[r2SCAN on r2SCAN+rVV10 geometries] ruthenium (0001) bearing a complete H adlayer in the fcc positions, C atom (in C2H5O; bonded to 2 H, O and C) of reacted MeCHO (turned into C2H5O (with H from the slab, on Ru)), adsorbed at an areal density of 0.99/nm² (remark: other products may be lower): ground-state QTAIM charge of C = 0.45 e, Bader atomic charge q(C) in the core-hole final state, hole charge counted = -0.60 e, change in adsorbate Bader electron population from the ground state to the core-hole state (overestimates electron transfer) = 0.44
[r2SCAN meta-GGA] 4H-SiC, nearest-neighbor P_Si–F_i pair, 4H polytype, charge 0, on the Si site with 4 C at 1.88 to 1.89 Å, atom: C with 1 P at 1.85 Å, 3 Si at 1.87 to 1.98 Å and 1 F at 2.24 Å, 1.8 Å from the defect: C Bader charge q (ground state) = -2.33 e, Δq_Bader(C) relative to the pristine bulk = 0.40 e
[r2SCAN on r2SCAN+rVV10 geometries] amorphous InGaZnO4 with 6.9 OH per nm², C atom (bonded to 2 H, O and C; one of 4 alike) of intact adsorbed Si(OEt)4, coverage 0.86 per nm² (remark: one small patch, and a learned potential made the glass; the surface is metastable, as it has a lower form; partly dissociated, with a bond stretched by over 18%; a bond of the surface opens): ground-state QTAIM charge of C = 0.52 e, Bader atomic charge q(C) in the core-hole final state, hole charge counted = -0.56 e, change in adsorbate Bader electron population from the ground state to the core-hole state (overestimates electron transfer) = 0.09, CLS_max − CLS_min for C 1s over like atoms (initial state) = 0.18 eV
[r2SCAN on r2SCAN+rVV10 geometries] clean (110) surface of RuAl, C atom (in C2H5Zn; bonded to 3 H and C) of reacted ZnEt2 (split into C2H5Zn (on Ru) and C2H5 (on Ru)), adsorbed at an areal density of 1.00/nm² (remark: other products may be lower; a charge-transfer final state, so the main line may lie higher): Bader atomic charge q(C) in the core-hole final state, hole charge counted = -1.10 e, change in adsorbate Bader electron population from the ground state to the core-hole state (overestimates electron transfer) = 0.57
[r2SCAN on r2SCAN+rVV10 geometries] amorphous SiO2 bearing 4.1 OH groups per square nanometer, C atom (in C12H14Hf; bonded to H, 2 C and Hf; one of 8 alike) of the adsorbed product of the step O-H* + O-Hf(MeCp)2(OMe)* → (O)2Hf(MeCp)2* + MeOH (earlier: Hf(MeCp)2Me(OMe) binds at O-H and loses Me as CH4), adsorbed at an areal density of 0.69/nm² (remark: one small patch, and a learned potential made the glass; the surface is metastable, as it has a lower form; the product may have lower forms): ground-state QTAIM charge of C = -0.02 e, Bader atomic charge q(C) in the core-hole final state, hole charge counted = -1.29 e, change in adsorbate Bader electron population from the ground state to the core-hole state (overestimates electron transfer) = 0.12, CLS_max − CLS_min for C 1s over like atoms (initial state) = 0.33 eV
[r2SCAN on r2SCAN+rVV10 geometries] bare W(110), C atom (bonded to H, 2 C and Ru; C-C 1.42 to 1.47 Å, C-Ru 2.17 Å) of intact adsorbed Ru(EtCp)2, coverage 0.88 per nm² (remark: partly dissociated, with a bond stretched by over 18%): ground-state QTAIM charge of C = -0.11 e, Bader atomic charge q(C) in the core-hole final state, hole charge counted = -1.19 e, change in adsorbate Bader electron population from the ground state to the core-hole state (overestimates electron transfer) = 0.83
[r2SCAN on r2SCAN+rVV10 geometries] amorphous HfO2 bearing 6.7 OH groups per square nanometer, C atom (bonded to 3 H and Si; one of 3 alike) of intact adsorbed SiHMe3, adsorbed at an areal density of 0.84/nm² (remark: one small patch, and a learned potential made the glass): ground-state QTAIM charge of C = -0.68 e, Bader atomic charge q(C) in the core-hole final state, hole charge counted = -1.41 e, change in adsorbate Bader electron population from the ground state to the core-hole state (overestimates electron transfer) = 0.09, CLS_max − CLS_min for C 1s over like atoms (initial state) = 0.42 eV
[r2SCAN meta-GGA] beta-Si3N4, C_N, charge -1, on the N site with 3 Si at 1.73 to 1.74 Å, atom: C with 3 Si at 1.73 to 1.74 Å, part of the defect: C Bader charge q (ground state) = -2.77 e
[r2SCAN on r2SCAN+rVV10 geometries] clean (10-10) surface of AlN, C atom (bonded to 3 H and N; C-N 1.50 Å; one of 4 alike) of intact adsorbed SiH(NMe2)3, adsorbed at an areal density of 1.08/nm² (remark: at best metastable, as a reacted form is lower): ground-state QTAIM charge of C = 0.21 e, Bader atomic charge q(C) in the core-hole final state, hole charge counted = -0.82 e, change in adsorbate Bader electron population from the ground state to the core-hole state (overestimates electron transfer) = 0.15
[r2SCAN on r2SCAN+rVV10 geometries] (0001) face of wurtzite-structure ZnO after hydroxylation, carrying 5.6 OH bridges per nm², C atom (bonded to 2 O and C, and to O of the surface) of intact adsorbed acetic acid, adsorbed at an areal density of 0.92/nm² (remark: the slab has an unscreened polarization field; at best metastable, as a reacted form is lower; a bond of the surface opens): ground-state QTAIM charge of C = 1.60 e, Bader atomic charge q(C) in the core-hole final state, hole charge counted = 0.44 e, change in adsorbate Bader electron population from the ground state to the core-hole state (overestimates electron transfer) = 0.65
[r2SCAN on r2SCAN+rVV10 geometries] adsorbate-free Cu (111) facet, C atom (bonded to 3 H and Ga) of intact adsorbed GaMe, adsorbed at an areal density of 1.14/nm² (remark: the hole is probably overscreened in this small cell): Bader atomic charge q(C) in the core-hole final state, hole charge counted = -1.21 e, change in adsorbate Bader electron population from the ground state to the core-hole state (overestimates electron transfer) = 0.77
[r2SCAN on r2SCAN+rVV10 geometries] Si0.5Ge0.5(100)-(2×1):H with one H per dimer atom, C atom (in C4H10Al; bonded to 3 H and C; one of 2 alike) of reacted AlEt3 (split into C4H10Al (on Ge) and C2H5 (on Si)), adsorbed at an areal density of 0.82/nm² (remark: one random arrangement of the alloy; other products may be lower): ground-state QTAIM charge of C = -0.03 e, Bader atomic charge q(C) in the core-hole final state, hole charge counted = -1.09 e, change in adsorbate Bader electron population from the ground state to the core-hole state (overestimates electron transfer) = 0.14, CLS_max − CLS_min for C 1s over like atoms (initial state) = 0.07 eV